{"compound": "OC(O)CC(O)CFO adsorbed on the Cu(111) surface", "method": "rev-vdW-DF2", "remark": "some starts fell apart, so it may be short-lived", "shortest O-Cu distance (adsorbate O, surface Cu) [Å]": 1.99, "shortest C-Cu distance (adsorbate C, surface Cu) [Å]": 1.99, "longest O-C bond length in the adsorbate [Å]": 1.37, "longest intra-adsorbate C-C bond length [Å]": 1.52, "C–F bond length in the adsorbate [Å]": 1.35}
{"compound": "chlorinated α-Al2O3(0001), with 5.1 terminal Cl and 5.1 bridging OH per nm²", "system": "band of the O-H stretch of OH bonded to three Al (7 modes per cell), in-plane cell area of 1.4 nm²", "method": "r2SCAN+rVV10", "remark": "not checked against measurements", "IIR per cell (E ⊥ surface) [km/mol]": 160}
{"compound": "pristine m-HfO₂(1̄11)", "system": "ordered monolayer of the amine C10H6F17N (R-NH2 → RNH2*, R = 1H,1H,2H,2H-perfluorodecyl), Γ = 2.29 molecules nm⁻², 1/cell", "method": "BEEF-vdW on rev-vdW-DF2 geometries", "remark": "this kind of calculation missed its lab check; such changes were mostly too negative", "work function change upon coating (vacuum level shift, no band bending) [eV]": -0.63}
{"compound": "ScAl₇N₈", "space_group": "Cm", "system": "Y_{Sc}, atomically ordered alloy", "method": "r2SCAN with HSE06 band edges + a polaron self-interaction correction", "remark": "such peaks were too low in GaN", "emission maximum assuming radiative electron capture by a center of charge +1 [eV]": 3.88}
{"compound": "InAs", "space_group": "F4̄3m", "system": "antimony on an indium site at an antiphase domain boundary lying on (110), translated along the interface relative to the ideal geometry, total charge 0", "method": "HSE06 on r2SCAN geometries", "remark": "not checked against measurements; the reference site may not be converged", "ΔE_seg (site adjacent to the fault plane, nearest position, negative = segregation favored) [eV]": -0.346}
{"compound": "scission of surface-bound RuO(OH) into surface-bound RuO and OH on Ru(101̄1)", "method": "harmonic transition-state theory on optB88-vdW//rev-vdW-DF2", "remark": "the same calculation in rev-vdW-DF2 missed its lab check on barriers", "log10(kf/s⁻¹) at 200 °C": 6.3, "log10(kf/s⁻¹) at 300 °C": 7.5, "log10(kf/s⁻¹) at 400 °C": 8.3, "300 °C reverse rate constant per site at unit coverages, log10(k/s⁻¹)": 8.8}
{"compound": "M-phase (P21/c) ZrO₂ (010) film with 6 layers of metal ions and vacuum on both sides", "system": "-1.5% in-plane biaxial strain, unpassivated", "method": "r2SCAN+rVV10", "remark": "this method missed its lab check", "(d_1,2 − d_bulk)/d_bulk for cation planes numbered from the surface (mean over both sides of the slab) [%]": -7.6, "(d_2,3 − d_bulk)/d_bulk for cation planes numbered from the surface (mean over both sides of the slab) [%]": 2.0, "(d_3,4 − d_bulk)/d_bulk for cation planes numbered from the surface (mean over both sides of the slab) [%]": -0.6}
{"compound": "the gas-phase dissociative electron attachment e⁻ + SeCl(NCO) → SeCl + NCO⁻", "method": "B2GP-PLYP-D3(BJ)//ωB97X-D3(BJ)", "remark": "not checked against measurements", "0 K thermochemical threshold energy [eV]": -1.05}
{"compound": "the aqueous equilibrium [HfCl2(OH)4]²⁻ + Cl⁻ + H⁺ ⇌ [HfCl3(OH)3]²⁻ + H2O", "method": "DLPNO-CCSD(T)/CBS//B3LYP-D4 plus ωB97M-V/SMD solvation with no outer waters and a literature proton hydration energy", "remark": "not checked against measurements, and ωB97M-V/SMD's mean absolute error on binding constants is 8.1 log units", "base-10 logarithm of the equilibrium constant at 25 °C": 12.5}
{"compound": "Nb", "space_group": "Im3̄m", "system": "(112) CTB, laterally displaced from the ideal structure", "method": "DFT (r2SCAN)", "remark": "not checked against measurements", "fault energy per unit area [mJ/m²]": 239}
{"compound": "polar orthorhombic (Pca21) ZrO2 with Gd on 12.5% of the cation sites and Ta on 12.5% of the cation sites", "system": "stress-free, one quasi-random Zr24Gd4Ta4O64 cell, single domain, axis 1 the long one and 3 along the polarization as counted from fluorite", "method": "r2SCAN+rVV10", "remark": "not checked against measurements; uncertain, as one strain is very soft", "piezoelectric modulus d33 [pm/V]": -4.1, "piezoelectric modulus d31 [pm/V]": -4.5, "piezoelectric modulus d32 [pm/V]": -2.7, "piezoelectric modulus d15 [pm/V]": -3.9, "piezoelectric modulus d24 [pm/V]": 9.7}
{"compound": "Mo self-diffusion along the Σ3 (110) twist grain boundary in bcc Mo", "method": "RPBE", "remark": "the same calculation in r2SCAN missed its lab check", "V_Mo migration barrier along [11̄2] [eV]": 0.99, "V_Mo migration barrier along [11̄1̄] [eV]": 0.85, "self-interstitial migration barrier along [11̄2] (Mo) [eV]": 0.13, "self-interstitial migration barrier along [11̄1̄] (Mo) [eV]": 0.20}
{"compound": "H-covered Si(001)-2×1", "system": "reaction C (second layer) + Si (top layer) → C (top layer) + Si (second layer) (direct exchange between the top two layers; the two bonded atoms swap places directly, with no adatom or vacancy to help), 2.36 nm² cell", "method": "r2SCAN+rVV10", "remark": "not checked against measurements", "reaction energy ΔE [eV]": -0.45}
{"compound": "WN", "space_group": "Pm3̄m", "system": "Co diffusing interstitially", "method": "optB86b-vdW on r2SCAN geometries", "remark": "not checked against measurements; a lower path may be missing", "3D migration barrier [eV]": 5.40, "E_sol of Co at the highest saddle point (μ_Co = E_bulk) [eV]": 6.36}
{"compound": "Pt adatom on Pt(111), ε_biax = −1.5%", "method": "r2SCAN+rVV10", "remark": "the program warned about an electronic state", "shortest interatomic distance to Pt at the equilibrium adsorption site (lowest in energy) [Å]": 2.54, "adatom height at the lowest-energy site, relative to the outermost atom of the clean surface [Å]": 1.92, "Bader charge at the lowest-energy site [e]": -0.02, "adatom local spin magnetic moment, magnitude, by Hirshfeld analysis at the energetically most favourable site [μB]": 0.00, "ΔE(hcp − fcc) [eV]": 0.240}
{"compound": "single oxygen vacancy with an added NH unit near the amorphous SiO₂/amorphous InGaZnO₄ heterointerface", "system": "depth in a-InGaZnO₄ = 6.4 Å, relative to interface 1", "method": "HISS", "remark": "one site in one model; a metastable level in HSE06; the same calculation in HSE06 missed its lab check", "+1/0 trap level above the valence band edge of amorphous InGaZnO₄ [eV]": 1.54}